First-principles data

We ran optB88-vdW on rev-vdW-DF2 geometries on an ordered monolayer of the phosphonic acid C11H25O4P (R-PO(OH)2 → RPO3H* + H*, R = 11-hydroxyundecyl, H* on a surface anion) on bare monoclinic ZrO2(-111) (remark: this kind of calculation missed its lab check; at one density or more, a proton has passed between the heads, so the equation gives their average form; at one density or more, protons moved, so the layer isn't quite the equation's product) and found that its preferred areal density based on per-molecule energy (2.25 versus 4.51) is 2.25 molecules/nm².
We ran ωB97M-V/SMD//B3LYP-D4 with 12 explicit outer waters on the aqueous equilibrium [Mg(C5H7O2)(H2O)4]⁺ ⇌ [Mg(C5H7O2)(OH)(H2O)3] + H⁺ (ligand, in any protonation state: acetylacetonate) (remark: this method missed its lab check; the method's mean absolute error on like measurements is 1.6 log units) and found that its pKa (25 °C) is 9.8 and its ΔG° of reaction at 25 °C is 56.0 kJ mol⁻¹.
When an O vacancy with added F near the interface of Al2O3 on Ga-terminated GaAs(001) (0.1 Å into the amorphous Al2O3 from interface 1, the upper cation-terminated (001) face of GaAs against Al2O3) is calculated with r²SCAN (remark: one site in one model; not checked against measurements), the dissociation energy for release of a free F atom, defect charge q = -1 in both initial and final states is 6.26 eV.
We ran GGA-PBEsol on Sc_Zr at an edge ⟨a⟩ dislocation with a prismatic glide plane in hexagonal Zr (P6₃/mmc) (dislocation with 1/3⟨11-20⟩ Burgers vector on the (11̄00) slip plane, line sense along [0001], supercell length 10.2 Å per defect along the line) and found that its shortest interatomic distance to Sc in the bulk crystal is 3.15 Å and its Löwdin partial charge of Sc in bulk material is 0.37 e.
When I adatom on Ru(0001) already carrying 2.9 CH₂CHCH₂ species/nm² (slab cell with a surface area of 1.02 nm²) is calculated with rev-vdW-DF2, the Bader net charge Q_ads is -0.23 e, the change in surface work function after adsorption is 0.03 eV and the highest-frequency harmonic mode of the adsorbate is 119 cm⁻¹.
We ran ωB97M-V//ωB97X-D3(BJ) on the gas-phase reaction SiHI₂NH₂ + NH₃ → SiI₂(NH₂)₂ + H₂ (remark: this method missed its lab check on activation energies) and found that its ΔH‡ (298 K, singlet path, vs. separated reactants) is 123.0 kJ mol⁻¹.
When a surface N atom (bonded to Al, and to C of the adsorbate; 1.9 Å above the adsorbate-free surface's top heavy atom) beside reacted W(CO)6 (split into C6O5W (on Al and N) and O (on Al)) on bare AlN(10-10) (coverage 1.08 per nm²) is calculated with HSE06 ΔSCF on r2SCAN+rVV10 geometries (remark: its lab check passed, but had no case like this; other products may be lower), the BE(N 1s) relative to E_vac of the surface prior to adsorption (single-line experimental calibration) is 403.23 eV and the E_B(N 1s) − E_B(substrate N 1s) is 2.10 eV.
When a single adatom of Co at a step of type A (square microfacet) on Re(0001) is calculated with transition-state theory on PBEsol with r2SCAN+rVV10's prefactor (remark: the same calculation in r2SCAN+rVV10 missed its lab check on barriers; functionals disagree on its spin), the hopping rate per path along the step edge, at its foot, at 25 °C is 1e-05 s⁻¹, the hopping rate per path along the step edge, at its foot, at 100 °C is 0.038 s⁻¹, the hopping rate per path along the step edge, at its foot, at 250 °C is 430 s⁻¹ and the hopping rate per path along the step edge, at its foot, at 400 °C is 77000 s⁻¹.
When an O atom (in HO2; bonded to O, and to Hf of the surface) of reacted O3 (split into HO2 (with H from the slab, on Hf) and H2NO (with NH2 from the slab, with no bond to the surface)) on aminated monoclinic HfO₂(001) with 3.8 × 10¹⁴ cm⁻² bridging NH₂ and 3.8 × 10¹⁴ cm⁻² bridging OH (adsorption density 0.95 nm⁻²) is calculated with HSE06 ΔSCF on r2SCAN+rVV10 geometries (remark: not checked against measurements; the surface is metastable, as it has a lower form; other products may be lower), the ΔBE(O 1s) vs. O bonded to O in O₃(g) is -4.96 eV.
When a Cl atom (bonded to Hf, and to 2 Ga of the surface) of intact adsorbed HfCl4 on β-Ga₂O₃ (010) surface without adsorbates (adsorption density 0.73 nm⁻²) is calculated with r2SCAN ΔSCF on r2SCAN+rVV10 geometries (remark: its lab check passed, but had no case like this; the surface is metastable, as it has a lower form; at best metastable, as a reacted form is lower; a bond of the surface opens), the BE(Cl 2p3/2) relative to E_vac of the surface prior to adsorption (single-line experimental calibration) is 205.73 eV.
We ran HSE06 ΔSCF on an N atom (bonded to 3 Si at 1.66 to 1.80 Å; 2.6 Å from the defect's centre; 4.0 Å into the amorphous Si3N4 from the interface) at interstitial O (charge -2; 3.2 Å into the amorphous Si3N4 from the interface) in a stack of SiO2 on Si3N4 (remark: atoms' shifts narrowly missed their lab check; one small model of the interface; not converged with the cell's size) and found that its N 1s core-level shift relative to the same atom in the defect-free structure is -1.22 eV.
We ran ωB97M-V/C-PCM//B3LYP-D4 on the acetic acid-aided breaking of the Si-N bond in Si(NHSiH₃)₂(OH)-NHSiH₃, a cluster representing silicon nitride, by water in aqueous solution (plus 3 explicit H2O, etchant conc. 1 M, proceeding associatively) (remark: this method missed its lab check; the change with temperature is unreliable; ωB97M-V's Si-N barriers are far below those from measured etch rates) and found that its log10 of the Eyring rate constant per bond (s⁻¹) at 80 °C and 1 M etchant is 0.8.